Calculated properties

Q: What does rev-vdW-DF2 give for SnC2N2Se2 [P-1]?
A: The volume per atom is 21.2 Å³ per atom.

Q: What does r2SCAN give for Zr2VCo2Cu [P21/m]?
A: The volume per atom is 14.5 Å³ per atom.

Q: What does HSE06 give for double perovskite NaLa<sub>2</sub>TaO<sub>6</sub> (shear strain of +4.5% between the [010] and [001] directions)?
A: The calculated smallest direct gap is 5.832 eV, the strain energy per atom is 5.803 meV/atom and the shear stress component is 2.956 GPa.

Task: estimate the MACE-MPA-0 (machine-learned potential) result for In2Al5P5N2 [R3m].
Answer: formation energy per atom -0.43 eV per atom